Simulation summary

Compound & Space group & System & Functional & Remark & Result \\
\hline
ZrMoP₂ & #44 & - & PET-OMat-S (machine-learned potential) & - & bulk elastic modulus 157 GPa \\
VFeN2 & P-4m2 & Mn substituting for V, 1 in 8 & GGA-PBEsol & - & lattice parameter a 3.043 Å; unit-cell parameter c 4.228 Å; mean dopant-site bond length (CN = 4) 1.813 Å; relative change in mean atomic volume -0.915 % \\
In₃P₂Sb & #119 & - & r2SCAN+D3(BJ) & doubtful: the gap is so narrow that the bands may be crossed or inverted & calculated smallest valence-to-conduction band gap at the same k-point 0.142 eV \\
ordered Cd₀.₅Zn₀.₅Te & #122 & - & PBE+D3(BJ) & - & calculated energy band gap 1.03 eV \\
(112̄0) Ga₃PAs₂ surface & #156 & t_film = 7.9 Å & PBE0@PBE & - & calculated smallest valence-to-conduction band gap at the same k-point 2.857 eV \\
HfZrV₂S₈ & #12 & - & PBE+D3(BJ) & - & mean atomic volume 18.8 Å³/atom \\
(100) HgSO₄ surface & #31 & t_film = 13.1 Å & SevenNet-l3i5 (machine-learned potential) & - & surface formation energy 0.21 J m⁻² \\
ordered Sn₀.₃₇₅Ge₀.₃₇₅Si₀.₂₅ & #42 & - & LDA & - & mean atomic volume 25.1 Å³/atom \\
brucite-type H₂FeO₂ & - & isolated sheet, 3L & r2SCAN+rVV10 & - & magnetization M 0.80 μ_B/atom \\
Al₆As₅P & #8 & - & GGA-PBE & - & bulk elastic modulus 70 GPa \\
(110) BaFe₂S₃ surface & #63 & t_film = 6.8 Å & PET-OMat-S (machine-learned potential) & - & surface formation energy 0.20 J m⁻² \\
NiClI & #160 & - & rev-vdW-DF2 & - & lattice parameter a 3.713 Å; unit-cell parameter c 18.07 Å; density 5.104 g/cm3; mean NN distance 2.539 Å; average layer-to-layer distance 6.024 Å \\